Task: estimate the DFT (PBEsol) result for AuLaAs (P6_3/mmc).
Answer: bulk modulus K 93 GPa

Task: estimate the MACE-MPA-0 (machine-learned potential) result for Mo5NbTa2 (C2/m).
Answer: bulk modulus K 278 GPa

Task: estimate the SevenNet-l3i5 (machine-learned potential) result for Zr4NiPd (P4/mmm).
Answer: bulk modulus K 127 GPa

Task: estimate the DFT (PBEsol) result for Ag4Au3 (Immm).
Answer: bulk modulus K 143 GPa

Q: What does PET-OMat-S (machine-learned potential) give for Sn2Al3RhLa3 (P-62m)?
A: The bulk modulus K is 67 GPa.

Task: estimate the DFT (PBEsol) result for AlLaTe2 (Pm).
Answer: bulk modulus K 55 GPa

Q: What does PET-OMAD-S+D3(BJ) (machine-learned potential) give for Bi3SbSe6 (R3m)?
A: The bulk modulus K is 48 GPa.

Q: What does SevenNet-l3i5 (machine-learned potential) give for LaLiS2 (R-3m)?
A: The bulk modulus K is 40 GPa.

Task: estimate the DFT (PBEsol) result for Be4NaSb3 (R-3m).
Answer: bulk modulus K 46 GPa

Task: estimate the Stillinger-Weber (force field) result for Hg2ZnSeTe2 (P3m1).
Answer: bulk modulus K 48 GPa

Task: estimate the PET-OMAD-S (machine-learned potential) result for TlRbSe (R3m).
Answer: bulk modulus K 16 GPa

Task: estimate the PET-MAD-S 1.6 (machine-learned potential) result for Ta6CN5 (Amm2).
Answer: bulk modulus K 272 GPa

Q: What does DFT (PBEsol) give for Al2Mo5V (P-4m2)?
A: The bulk modulus K is 231 GPa.

Task: estimate the MACE-MPA-0 (machine-learned potential) result for Ga3InP2Sb2 (C2).
Answer: bulk modulus K 58 GPa

Task: estimate the DFT (PBEsol) result for In4AlP4Bi (Imm2).
Answer: bulk modulus K 61 GPa

Task: estimate the PET-OMat-S (machine-learned potential) result for CaS2 (I4/mcm).
Answer: bulk modulus K 53 GPa